DFT results

At the ωB97M-V//ωB97X-D3(BJ) level, the product complex of the gas-phase ligand exchange IrCp(CO)2 + Al(CH3)3 → Ir(CH3)(CO)2 + Al(CH3)2Cp (singlet) (remark: not checked against measurements) shows a 298 K enthalpy referenced to the isolated reactants of -2.7 kJ/mol.

At the ωB97M-V//ωB97X-D3(BJ) level, the complex of SiClF3 with Al(CH3)2F formed when SiF4 and Al(CH3)2Cl exchange ligands in the gas phase (singlet spin state) (remark: not checked against measurements) shows a 298 K enthalpy referenced to the isolated reactants of 1.1 kJ/mol.

At the ωB97M-V//ωB97X-D3(BJ) level, the product complex of the gas-phase reaction Hf(N(CH3)2)3Cp + Si(OH)(NH2)3 → Hf(OSi(NH2)3)(N(CH3)2)2Cp + HN(CH3)2 (singlet; second reactant: a molecular model of a silanol on nitride; surface modeled: silicon nitride) (remark: not checked against measurements) shows a 298 K enthalpy referenced to the isolated reactants of -150.8 kJ/mol.

At the ωB97M-V//ωB97X-D3(BJ) level, the reactant complex for gas-phase abstraction from MoOF4 by atomic hydrogen to give MoOF3 and HF (doublet state) (remark: not checked against measurements) shows a 298 K enthalpy referenced to the isolated reactants of 0.8 kJ/mol.

At the PBE0-D3(BJ)//ωB97X-D3(BJ) level, an intermediate of the gas-phase ligand exchange Pt(acac)2 + Si2H6 → PtH(acac) + CH3C(O)CHC(CH3)OSiH2SiH3 (singlet, whose only reacting bonds are the old Pt-O and the new Pt-H; acac: acetylacetonate) (remark: not checked against measurements) shows a 298 K enthalpy referenced to the isolated reactants of -50.2 kJ/mol.

At the PBE0-D3(BJ)//ωB97X-D3(BJ) level, the reactant complex of the gas-phase reaction Hf(CH3O)(MeCp)2(CH3) + C6H5OH → Hf(OC6H5)(CH3O)(MeCp)2 + CH4 (singlet; second reactant: a molecular model of a phenolic hydroxyl; surface modeled: an oxidised carbon mask, or a resist) (remark: not checked against measurements) shows a 298 K enthalpy referenced to the isolated reactants of -41.0 kJ/mol.

At the ωB97M-V//ωB97X-D3(BJ) level, the encounter complex for gas-phase conversion of SiCl4 and Al(C2H5)3 into SiCl3CH2CH3 and Al(C2H5)2Cl by ligand exchange (singlet spin state) (remark: not checked against measurements) shows a 298 K enthalpy referenced to the isolated reactants of -23.0 kJ/mol.

At the r²SCAN-D4//ωB97X-D3(BJ) level, the product adduct of SiCl2(OCH3)(CH2CH2CH3) and SiCl(OSiH3)3 resulting from the gas-phase reaction between SiCl3(CH2CH2CH3) and Si(OCH3)(OSiH3)3 (singlet; second reactant: a molecular model of a methoxy group; surface modeled: silica) (remark: not checked against measurements) shows a 298 K enthalpy referenced to the isolated reactants of -31.6 kJ/mol.

According to ωB97M-V//ωB97X-D3(BJ), the reactant complex of the gas-phase reaction Ru(C2H5)Cp(CO)2 + SiF(OSiH3)3 → RuCpF(CO)2 + Si(OSiH3)3(CH2CH3) (singlet; second reactant: a molecular model of a fluoride; surface modeled: silica) (remark: not checked against measurements) has a 298 K enthalpy referenced to the isolated reactants of -24.3 kJ/mol.

According to ωB97M-V//ωB97X-D3(BJ), the encounter complex for gas-phase conversion of YCl3 and Si2H6 into YHCl2 and SiH3SiH2Cl by ligand exchange (singlet spin state) (remark: not checked against measurements) has a 298 K enthalpy referenced to the isolated reactants of -47.4 kJ/mol.

At the r²SCAN-D4//ωB97X-D3(BJ) level, the prereaction complex for gas-phase formation of Ta(HCOO)I4 and HI from TaI5 and HCOOH by protonolysis (singlet spin state) (remark: not checked against measurements) shows a 298 K enthalpy referenced to the isolated reactants of -70.1 kJ/mol.

At the ωB97M-V//ωB97X-D3(BJ) level, the prereaction complex for gas-phase formation of MoO2(HCOO)I and HI from MoO2I2 and HCOOH by protonolysis (singlet spin state) (remark: not checked against measurements) shows a 298 K enthalpy referenced to the isolated reactants of -45.4 kJ/mol.